Computed values

zinc-blende SiC, F replacing C (F_C), 3C polytype, charge +2, spin 1/2, about C3v symmetry, nucleus: Si with 1 F at 1.82 Å and 3 C at 1.83 Å, 3.54 Å from the atom with the most spin by DD-PBE0 on HSE06 geometries (remark: probably depends on the cell's size) -> net spin within the atom's Voronoi cell 0.035 electrons